Compound; Space group; Theory; Result
CoNi₃S₄; P-43m; DFT (r2SCAN); "nearest neighbours (Co–S) 2.18 Å; nearest neighbours (Ni–S) 2.20 Å"
Cr₂Ir₅V; Immm; DFT (r2SCAN); "absorption of a small sphere in water (400 to 700 nm) 7.4 μm²/μm³; absorption of a small sphere in water (700 to 1350 nm) 3.0 μm²/μm³"
AlFe₂La; Pmma; DFT (r2SCAN); "largest spin moment within a sphere 2.59 μB; best other order less best altermagnet -247 meV per magnetic atom"
Ag₂GeMnSe₄; Pmn2₁; r²SCAN+rVV10; "field gradient Vzz (Ag) -5.00 ×10²¹ V/m²; field gradient's asymmetry (Ag) 0.64; field gradient Vzz (Mn) 1.54 ×10²¹ V/m²; field gradient's asymmetry (Mn) 0.18; quadrupole coupling size (Mn) 12.3 MHz; highest NQR line (Mn) 3.66 MHz"
S₄SnTl₂U; P2/m; r²SCAN+rVV10; "electron mass (along b) 3.1 m_e; electron mass (at 14° from c) 21 m_e; electron mass (at 14° from the normal to the bc plane) 36 m_e"
Fe3SnV2(PO4)6; P1; r²SCAN+U; "electrons per atom (filled shells, Fe 3d) 5.6; band centre from the Fermi level (filled shells, Fe 3d) -7.51 eV; electrons per atom (filled shells, Sn 5s) 0.6; band centre from the Fermi level (filled shells, Sn 5s) -10.51 eV; electrons per atom (filled shells, Sn 5p) 0.9; band centre from the Fermi level (filled shells, Sn 5p) -7.95 eV"
Br₆Li₃Lu; C2/c; r²SCAN+rVV10 shifted to the HSE06 gap; "refractive index at long wavelengths 1.85; electronic permittivity 3.44; refractive index at 589 nm 1.89; birefringence at long wavelengths 0.013; birefringence at 589 nm 0.014; Abbe number 35"
GeLiSc; P-62m; DFT (r2SCAN); "mean Bader basin volume (Li) 3.4 Å³; mean Bader basin volume (Sc) 12.7 Å³; mean Bader basin volume (Ge) 36.2 Å³"
Au₅Ba₁₂Pd; C2/m; r²SCAN+rVV10; "magnetisation 0.015 T; spin polarisation at Fermi level 15 %"
MgRh2Zn; Fm-3m; DFT (r2SCAN); "absorption of a small sphere in water (400 to 700 nm) 23 μm²/μm³; absorption of a small sphere in water (700 to 1350 nm) 5.6 μm²/μm³"
Al₄MgRh; Pmma; DFT (r2SCAN); "interband ε2 (0.5 eV) 43; interband ε2 (0.75 eV) 45; interband ε2 (1 eV) 28; interband ε2 (1.25 eV) 28; interband ε2 (1.5 eV) 31; interband ε2 (2 eV) 34"
Ti3Cr2Si3; P63/mcm; DFT (r2SCAN); volume 14 Å³ per atom
Sc3Mn2Co7; R-3m; DFT (r2SCAN); "magnetisation 1.09 T; spin polarisation at Fermi level -58 %"
Ce₃Cs₄NaTe₈; R-3m; r²SCAN+rVV10; formation energy -1.4 eV per atom
IrO₄Sc; P2₁/c; DFT (r2SCAN); mean spins with what they induce (Ir) 1.66 μB
Cs₂I₄InTl; P2/m; r²SCAN+rVV10; "mean Bader charge (Cs) 0.80 e; mean Bader charge (Tl) 0.61 e; mean Bader charge (In) 0.64 e; mean Bader charge (I) -0.71 e"